Computed values

Formula	Symmetry	System	Method	Remark	Result
Sn2Si7C	P1, #1	(001) in-plane biaxial strain of +2.4%	DFT-r2SCAN	-	a-axis length 3.913 Å; unit-cell edge length b 5.576 Å; lattice parameter c 10.15 Å; density 3.544 g/cm^3; mean nearest-neighbour (NN) spacing 2.257 Å; shortest Si–X distance (X in the first shell) 1.922 Å
ZrN	P63/mmc	+3% biaxial strain in the (0001) plane	DFT (LDA)	-	frequency of the lowest Γ-point optical mode (negative values denote imaginary frequencies) 169.9 cm-1
La4FeSb9	C2/m, #12	-	DFT-PBE	-	cell volume per atom 29.2 Å3/atom
Fe3Ga3N4Cl4	Imm2, #44	(001) in-plane biaxial strain of +1.6%	DFT-PBEsol	-	a-axis length 6.498 Å; unit-cell edge length b 6.582 Å; lattice parameter c 9.553 Å; density 4.670 g/cm^3; mean nearest-neighbour (NN) spacing 2.045 Å; shortest N–X distance (X in the first shell) 1.900 Å
WSe2	-	freestanding sheet, +6% in-plane uniaxial strain perpendicular to the shortest lattice vector	PET-OMAD-S (machine-learned potential)	-	strain-induced change in total energy 36.35 meV per atom; σ2D (uniaxial, tensile positive) 5.635 N/m
Pb2ZrRuO6	I4mm, #107	-	SevenNet-l3i5 (machine-learned potential)	-	frequency of the lowest Γ-point optical mode (negative values denote imaginary frequencies) -123.5 cm-1
NdFeO3	Pm-3m	-	DFT-PBEsol	not the ground state	net magnetic moment μ 1.20 Bohr magnetons per atom
K2ClBr	R-3m	-	PBEsol+D3(BJ)	-	heat of formation -2.07 eV per atom